We ran ωB97M-V/SMD//B3LYP-D4 on aqueous hydrolysis of the silicon–nitrogen bond by H2O in silicon nitride modeled as the Si(NH2)2(OH)-NHSiH3 cluster (neat H₂O, associative path, 6 added explicit H₂O) (remark: this method missed its lab check) and found that its Gibbs energy of the reactant complex relative to the separated reactants (25 °C) is 15.8 kJ/mol, its Gibbs energy of the first intermediate relative to the separated reactants (adduct, 25 °C) is 49.0 kJ/mol, its Gibbs energy of the second intermediate relative to the separated reactants (adduct, 25 °C) is 50.6 kJ/mol, its Gibbs energy of the third intermediate relative to the separated reactants (adduct, 25 °C) is -8.6 kJ/mol, its Gibbs energy of the fourth transition state relative to the separated reactants (H transfer, 25 °C) is 26.9 kJ/mol and its Gibbs energy of the fourth intermediate relative to the separated reactants (adduct, 25 °C) is 23.7 kJ/mol.
When OH⁻ attack on the Si-O bond of SiH3-OH in water (3 additional explicit water molecules, 1 M etchant, associative mechanism) is calculated with DLPNO-CCSD(T)/CBS//B3LYP-D4 plus ωB97M-V/SMD solvation (remark: this method missed its lab check), the Gibbs energy of the reactant complex relative to the separated reactants (25 °C) is -12.3 kJ/mol, the Gibbs energy of the first transition state relative to the separated reactants (Si-O forms, 25 °C) is 42.6 kJ/mol, the Gibbs energy of the intermediate relative to the separated reactants (adduct, 25 °C) is 12.8 kJ/mol, the Gibbs energy of the second transition state relative to the separated reactants (Si-O breaks, 25 °C) is 43.1 kJ/mol and the Gibbs energy of the product complex relative to the separated reactants (25 °C) is -16.3 kJ/mol.
When the aqueous cleavage of the Si-C bond of Si(OH)2F-CH2SiH3 (a cluster model of SiC or SiCO) by H3PO4 (3 further explicit waters, etchant at 1 mol/L, associative path) is calculated with ωB97M-V/C-PCM//B3LYP-D4 (remark: this method missed its lab check), the Gibbs energy of the reactant complex relative to the separated reactants (25 °C) is 24.8 kJ/mol, the Gibbs energy of the first transition state relative to the separated reactants (Si-O forms, 25 °C) is 35.7 kJ/mol, the Gibbs energy of the intermediate relative to the separated reactants (adduct, 25 °C) is 34.6 kJ/mol, the Gibbs energy of the second transition state relative to the separated reactants (Si-C breaks and 2 H transfers, 25 °C) is 159.8 kJ/mol and the Gibbs energy of the product complex relative to the separated reactants (25 °C) is -56.9 kJ/mol.
We ran ωB97M-V/SMD//B3LYP-D4 on the aqueous cleavage of the Ti-O bond of Ti(OH)3-OSi(OH)3 (a cluster model of a silicate of Ti) by HCl (3 further explicit waters, etchant at 1 mol/L, its parts already together, a path on which the metal first binds the new group) (remark: this method missed its lab check; includes the metal's uptake of water; the metal may hold too few waters; forms with a further bridge, which can be much lower, were left out) and found that its Gibbs energy of the reactant complex relative to the separated reactants (25 °C) is -38.4 kJ/mol, its Gibbs energy of the second transition state relative to the separated reactants (H transfer, 25 °C) is 3.2 kJ/mol, its Gibbs energy of the second intermediate relative to the separated reactants (with the bond whole and a new group other than water on the metal, 25 °C) is -7.3 kJ/mol and its Gibbs energy of the product complex relative to the separated reactants (25 °C) is -12.4 kJ/mol.
When the aqueous cleavage of the P-O bond of PO(OH)2-OPO(OH)2 (a cluster model of phosphosilicate glass) by F⁻ (3 additional explicit water molecules, 1 M etchant, associative mechanism) is calculated with LC-ωPBE-D3(BJ)/SMD//B3LYP-D4 (remark: this method missed its lab check), the Gibbs energy of the reactant complex relative to the separated reactants (25 °C) is -56.7 kJ/mol.
When the aqueous cleavage of the Ge-Ge bond of Ge(GeH3)(OH)2-GeH3 (a cluster model of germanium) by water (6 further explicit waters, in pure water, direct path with no adduct) is calculated with ωB97M-V/SMD//B3LYP-D4 (remark: this method missed its lab check), the Gibbs energy of the reactant complex relative to the separated reactants (25 °C) is 8.3 kJ/mol, the Gibbs energy of the first transition state relative to the separated reactants (Ge-O forms, Ge-Ge breaks and H transfer, 25 °C) is 129.6 kJ/mol, the Gibbs energy of the intermediate relative to the separated reactants (with the bond broken and a new group on the center, 25 °C) is 126.3 kJ/mol and the Gibbs energy of the product complex relative to the separated reactants (25 °C) is 3.9 kJ/mol.
We ran ωB97M-V/SMD//B3LYP-D4 on Si–O bond breaking by H2O in the presence of assisting H3PO4 in aqueous solution for Si(CH2OH)(OH)2–OSiH3, a cluster model of a low-k film or silane monolayer (3 additional explicit water molecules, 1 M etchant, associative mechanism) (remark: this method missed its lab check) and found that its Gibbs energy of the reactant complex relative to the separated reactants (25 °C) is 6.8 kJ/mol, its Gibbs energy of the intermediate relative to the separated reactants (adduct, 25 °C) is 71.4 kJ/mol, its Gibbs energy of the second transition state relative to the separated reactants (Si-O breaks and H transfer, 25 °C) is 76.1 kJ/mol and its Gibbs energy of the product complex relative to the separated reactants (25 °C) is 24.5 kJ/mol.
When aqueous-phase rupture of the Mo–O linkage in MoO2(OH)-OMoO2OH, a cluster mimicking MoO3, by HF2⁻ in the presence of NH4⁺ (route starting with metal binding of the new group, in 1 M pre-associated etchant with 3 extra explicit solvent waters) is calculated with PBE0-D3(BJ)/SMD//B3LYP-D4 (remark: this method missed its lab check; includes the metal's uptake of water; the metal may hold too few waters; forms with a further bridge, which can be much lower, were left out), the Gibbs energy of the reactant complex relative to the separated reactants (25 °C) is -2.5 kJ/mol, the Gibbs energy of the intermediate relative to the separated reactants (with the bond whole and a new group other than water on the metal, 25 °C) is -28.4 kJ/mol and the Gibbs energy of the product complex relative to the separated reactants (25 °C) is 0.6 kJ/mol.
When the aqueous cleavage of the Si-Si bond of SiF2-Si on an edge of a ten-atom silicon cage capped with H, as on a (100) face (a cluster model of silicon), by water (helped by NH3) (3 additional explicit water molecules, 1 M etchant, associative mechanism) is calculated with ωB97M-V/C-PCM//B3LYP-D4 (remark: this method missed its lab check), the Gibbs energy of the reactant complex relative to the separated reactants (25 °C) is 32.3 kJ/mol, the Gibbs energy of the first transition state relative to the separated reactants (Si-O forms, 25 °C) is 33.9 kJ/mol, the Gibbs energy of the first intermediate relative to the separated reactants (adduct, 25 °C) is 19.3 kJ/mol, the Gibbs energy of the second transition state relative to the separated reactants (H transfer, 25 °C) is 22.7 kJ/mol, the Gibbs energy of the second intermediate relative to the separated reactants (adduct, 25 °C) is -12.7 kJ/mol and the Gibbs energy of the third transition state relative to the separated reactants (Si-Si breaks, 25 °C) is 10.4 kJ/mol.
We ran PBE0-D3(BJ)/SMD//B3LYP-D4 on Si-C bond breaking by the HF/H3O⁺ pair in the water-solvated Si(OSiH3)2(OH)-CH3 cluster model of a low-dielectric-constant organosilicate (3 more waters included explicitly, 1 mol dm⁻³ etchant with its components already associated, proceeds associatively) (remark: this method missed its lab check) and found that its Gibbs energy of the reactant complex relative to the separated reactants (25 °C) is 20.0 kJ/mol, its Gibbs energy of the first transition state relative to the separated reactants (Si-F forms and 3 H transfers, 25 °C) is 76.1 kJ/mol, its Gibbs energy of the intermediate relative to the separated reactants (adduct, 25 °C) is 46.4 kJ/mol, its Gibbs energy of the second transition state relative to the separated reactants (Si-C breaks and 2 H transfers, 25 °C) is 165.3 kJ/mol and its Gibbs energy of the product complex relative to the separated reactants (25 °C) is -76.4 kJ/mol.
We ran LC-ωPBE-D3(BJ)/SMD//B3LYP-D4 on the aqueous cleavage of the Si-H bond of SiH-H on an edge of a ten-atom cage cut from silicon and capped with H, as on a (100) face (a cluster model of silicon) by acid hydrolysis with H3O⁺ (adduct-free direct pathway, 1 M etchant, 3 added explicit waters) (remark: this method missed its lab check; probably too high, as the hydronium must stay beside the bond) and found that its Gibbs energy of the reactant complex relative to the separated reactants (25 °C) is 31.9 kJ/mol, its Gibbs energy of the transition state relative to the separated reactants (Si-O forms, Si-H breaks and 2 H transfers, 25 °C) is 131.9 kJ/mol and its Gibbs energy of the product complex relative to the separated reactants (25 °C) is -7.3 kJ/mol.
We ran ωB97M-V/C-PCM//B3LYP-D4 on the aqueous oxidation of the Ge-H bond of Ge(GeH3)(SiH3)2-H (a cluster model of SiGe) by H2O2 (3 further explicit waters, etchant at 1 mol/L, one-step oxidation) (remark: this method missed its lab check) and found that its Gibbs energy of the reactant complex relative to the separated reactants (25 °C) is 40.5 kJ/mol and its Gibbs energy of the product complex relative to the separated reactants (25 °C) is -321.3 kJ/mol.
We ran ωB97M-V/C-PCM//B3LYP-D4 on the oxidative attack of H2O2 on the Si–Ge bond of the SiH2(GeH3)–GeH3 cluster model of SiGe in water (concerted oxidation with 4 additional explicit waters, etchant concentration 1 mol L⁻¹) (remark: this method missed its lab check) and found that its Gibbs energy of the reactant complex relative to the separated reactants (25 °C) is 38.3 kJ/mol, its Gibbs energy of the transition state relative to the separated reactants (Si-O forms, Ge-O forms, Si-Ge breaks, O-O breaks and 4 H transfers, 25 °C) is 141.8 kJ/mol and its Gibbs energy of the product complex relative to the separated reactants (25 °C) is -388.6 kJ/mol.
When the aqueous cleavage of the Si-O bond of Si(SiH3)3-OH (a cluster model of silicon) by water (helped by H3PO4) (adduct-free direct pathway, 1 M etchant, 3 added explicit waters) is calculated with LC-ωPBE-D3(BJ)/SMD//B3LYP-D4 (remark: this method missed its lab check), the Gibbs energy of the reactant complex relative to the separated reactants (25 °C) is 14.0 kJ/mol, the Gibbs energy of the transition state relative to the separated reactants (Si-O forms, Si-O breaks and 2 H transfers, 25 °C) is 70.4 kJ/mol and the Gibbs energy of the product complex relative to the separated reactants (25 °C) is 16.5 kJ/mol.
When rupture of the Si–O bond of Si(OSiH3)3-OH (a molecular model of SiO2) on water attack assisted by 1,2-diaminoethane in aqueous medium (3 additional explicit water molecules, 1 M etchant, associative mechanism) is calculated with PBE0-D3(BJ)/SMD//B3LYP-D4 (remark: this method missed its lab check), the Gibbs energy of the reactant complex relative to the separated reactants (25 °C) is -14.1 kJ/mol, the Gibbs energy of the first transition state relative to the separated reactants (Si-O forms and H transfer, 25 °C) is 47.9 kJ/mol, the Gibbs energy of the first intermediate relative to the separated reactants (adduct, 25 °C) is 39.6 kJ/mol, the Gibbs energy of the second intermediate relative to the separated reactants (adduct, 25 °C) is 22.8 kJ/mol, the Gibbs energy of the third transition state relative to the separated reactants (H transfer, 25 °C) is 42.7 kJ/mol and the Gibbs energy of the third intermediate relative to the separated reactants (adduct, 25 °C) is 39.2 kJ/mol.
We ran LC-ωPBE-D3(BJ)/SMD//B3LYP-D4 on Al–N bond cleavage in Al(NH2)2(NH3)-NHAl(NH2)2(NH3) (a cluster model of AlN) by H3PO4 in aqueous solution (3 extra explicit H2O, [etchant] = 1 M, incoming ligand coordinates to the metal first) (remark: this method missed its lab check; includes the metal's uptake of water; the metal may hold too few waters; forms with a further bridge, which can be much lower, were left out) and found that its Gibbs energy of the reactant complex relative to the separated reactants (25 °C) is -356.4 kJ/mol, its Gibbs energy of the first transition state relative to the separated reactants (Al-O forms, 25 °C) is -338.0 kJ/mol, its Gibbs energy of the intermediate relative to the separated reactants (with the bond whole and a new group other than water on the metal, 25 °C) is -402.1 kJ/mol, its Gibbs energy of the second transition state relative to the separated reactants (Al-N breaks, 25 °C) is -340.2 kJ/mol and its Gibbs energy of the product complex relative to the separated reactants (25 °C) is -442.6 kJ/mol.
We ran PBE0-D3(BJ)/SMD//B3LYP-D4 on the aqueous oxidation of the Si-Si bond of SiH2(SiH3)-SiH3 (a cluster model of silicon) by HO2⁻ (4 further explicit waters, etchant at 1 mol/L, multistep oxidation) (remark: this method missed its lab check) and found that its Gibbs energy of the reactant complex relative to the separated reactants (25 °C) is 20.7 kJ/mol, its Gibbs energy of the first transition state relative to the separated reactants (Si-O forms, 25 °C) is 37.5 kJ/mol, its Gibbs energy of the intermediate relative to the separated reactants (with the bond whole, 25 °C) is 21.4 kJ/mol, its Gibbs energy of the second transition state relative to the separated reactants (Si-O forms, Si-Si breaks, O-O breaks and H transfer, 25 °C) is 50.8 kJ/mol and its Gibbs energy of the product complex relative to the separated reactants (25 °C) is -470.8 kJ/mol.
When the aqueous oxidation of the Si-Si bond of SiH3-SiH3 (a cluster model of silicon) by peracetic acid with HF (3 additional explicit water molecules, 1 M preassociated etchant, single-step oxidation) is calculated with ωB97M-V/C-PCM//B3LYP-D4 (remark: this method missed its lab check), the Gibbs energy of the reactant complex relative to the separated reactants (25 °C) is 32.0 kJ/mol.
We ran r2SCAN-D4/SMD//B3LYP-D4 on Si–O bond cleavage in SiF3-OSi(OH)3 (a cluster model of SiO2) by F⁻ in aqueous solution (2 additional explicit water molecules, 1 M etchant, associative mechanism) (remark: this method missed its lab check) and found that its Gibbs energy of the reactant complex relative to the separated reactants (25 °C) is -12.0 kJ/mol, its Gibbs energy of the first intermediate relative to the separated reactants (adduct, 25 °C) is -55.1 kJ/mol, its Gibbs energy of the second transition state relative to the separated reactants (Si-O forms, 25 °C) is -32.0 kJ/mol, its Gibbs energy of the second intermediate relative to the separated reactants (adduct, 25 °C) is -44.1 kJ/mol, its Gibbs energy of the third transition state relative to the separated reactants (2 H transfers, 25 °C) is -16.7 kJ/mol and its Gibbs energy of the third intermediate relative to the separated reactants (adduct, 25 °C) is -24.3 kJ/mol.
When Hf(OH)3–OHf(OH)3 + H3O⁺(aq) (Hf–O acid hydrolysis, HfO2 cluster model) (4 more waters included explicitly, 1 mol dm⁻³ etchant, proceeds by hydrolysis) is calculated with r2SCAN-D4/SMD//B3LYP-D4 (remark: this method missed its lab check; includes the metal's uptake of water; the metal may hold too few waters; forms with a further bridge, which can be much lower, were left out), the Gibbs energy of the reactant complex relative to the separated reactants (25 °C) is -138.8 kJ/mol, the Gibbs energy of the transition state relative to the separated reactants (Hf-O breaks, 25 °C) is -85.7 kJ/mol and the Gibbs energy of the product complex relative to the separated reactants (25 °C) is -120.5 kJ/mol.
We ran ωB97M-V/SMD//B3LYP-D4 on the aqueous cleavage of the Si-N bond of Si(NH2)(OH)2-N(SiH3)2 (a cluster model of silicon nitride) by HF with H3O⁺ (3 further explicit waters, etchant at 1 mol/L, its parts already together, associative path) (remark: this method missed its lab check) and found that its Gibbs energy of the reactant complex relative to the separated reactants (25 °C) is -19.1 kJ/mol.
When F⁻-induced Si–N bond scission in Si(NH2)2(OH)-NHSiH3 (a cluster representing silicon nitride) in water (2 additional explicit water molecules, 1 M etchant, associative mechanism) is calculated with ωB97M-V/SMD//B3LYP-D4 (remark: this method missed its lab check), the Gibbs energy of the reactant complex relative to the separated reactants (25 °C) is 13.0 kJ/mol, the Gibbs energy of the first transition state relative to the separated reactants (Si-F forms, 25 °C) is 48.5 kJ/mol, the Gibbs energy of the first intermediate relative to the separated reactants (adduct, 25 °C) is 21.5 kJ/mol, the Gibbs energy of the second transition state relative to the separated reactants (H transfer, 25 °C) is 60.6 kJ/mol, the Gibbs energy of the second intermediate relative to the separated reactants (adduct, 25 °C) is 60.6 kJ/mol and the Gibbs energy of the product complex relative to the separated reactants (25 °C) is 2.5 kJ/mol.
We ran ωB97M-V/SMD//B3LYP-D4 on Si-Si bond cleavage in Si(OH)3-SiH(SiH3)2 (a cluster model of silicon) by F⁻ in aqueous solution (3 additional explicit water molecules, 1 M etchant, associative mechanism) (remark: this method missed its lab check) and found that its Gibbs energy of the reactant complex relative to the separated reactants (25 °C) is 14.4 kJ/mol, its Gibbs energy of the first transition state relative to the separated reactants (Si-F forms, 25 °C) is 37.4 kJ/mol, its Gibbs energy of the first intermediate relative to the separated reactants (adduct, 25 °C) is 25.5 kJ/mol, its Gibbs energy of the second transition state relative to the separated reactants (Si-Si breaks, 25 °C) is 31.5 kJ/mol, its Gibbs energy of the second intermediate relative to the separated reactants (with the bond broken and a new group on the center, 25 °C) is -2.7 kJ/mol and its Gibbs energy of the third transition state relative to the separated reactants (H transfer, 25 °C) is 14.6 kJ/mol.
When the aqueous oxidation of the Si-Si bond of SiH(OSiH3)2-SiH3 (a cluster model of silicon's native oxide) by peracetic acid with HF (nonconcerted oxidation, 3 additional explicit H₂O, 1 M preformed etchant complex) is calculated with r2SCAN-D4/SMD//B3LYP-D4 (remark: this method missed its lab check), the Gibbs energy of the reactant complex relative to the separated reactants (25 °C) is 28.4 kJ/mol, the Gibbs energy of the first transition state relative to the separated reactants (Si-O forms and 3 H transfers, 25 °C) is 60.3 kJ/mol, the Gibbs energy of the intermediate relative to the separated reactants (adduct, 25 °C) is 55.7 kJ/mol, the Gibbs energy of the second transition state relative to the separated reactants (Si-O forms, Si-Si breaks, O-O breaks and H transfer, 25 °C) is 60.3 kJ/mol and the Gibbs energy of the product complex relative to the separated reactants (25 °C) is -517.5 kJ/mol.